Computed values

Compound, Symmetry, System, Theory, Computed E_gap [eV], experimental value
ZrO2 (zirconium dioxide), "Pca2_1, orthorhombic", "(100) facet, 7.9 Å film", PBEsol, 3.60, ZrO2 (phase not stated): band gap = 5.8 eV (gate oxide)
MoSeTe, "P6_3mc, hexagonal", -, HSE06, 0.97, -